KNaTl2O2 in Cm
functional: HISS
calculated band gap Eg: 1.99 eV

Pb₃STeSe in C2/m
functional: HISS
calculated band gap Eg: 0.97 eV

Mn3Ga4 in R-3m, (0001) surface, 13.0 Å film
functional: HSE06
calculated band gap Eg: 0.00 eV

PdNi₂P, (010)-oriented slab, slab thickness of about 8 Å, indexed in the ordered cell, Pd atoms nearest the surface replaced with Pt
functional: GGA-PBEsol
calculated band gap Eg: 0.00 eV

RaS₂ in C2/c
functional: GGA-PBEsol
calculated band gap Eg: 1.57 eV

Sr3As2 in Immm
functional: TM
remark: doubtful: the gap is so narrow that the bands may be crossed or inverted
calculated band gap Eg: 0.05 eV

BaMgGa₃ in I-4m2
functional: OFR2
calculated band gap Eg: 0.00 eV

LaZnSi in I-4m2
functional: GGA-PBEsol
calculated band gap Eg: 0.00 eV

InPbClI₂ in Cmcm
functional: SOGGA
calculated band gap Eg: 1.99 eV

Ba₄AgGe in C2/c
functional: MGGAC
calculated band gap Eg: 0.00 eV

Sn₃GeSe₄ in Cmc2₁
functional: HSE06
calculated band gap Eg: 1.27 eV

SrBi2HfO6 in R3
functional: HSE06
calculated band gap Eg: 4.18 eV

K₂AgSb in Cmcm
functional: mBJ
calculated band gap Eg: 1.90 eV

Cu₃Ge in I4/mmm, (100) face, film thickness 3.7 Å
functional: GGA-PBEsol
calculated band gap Eg: 0.00 eV

Co₅In₂Ni in Cm
functional: HSE12s
calculated band gap Eg: 0.00 eV

Sr₂SnTe₃ in C2/c
functional: r²SCAN
calculated band gap Eg: 1.80 eV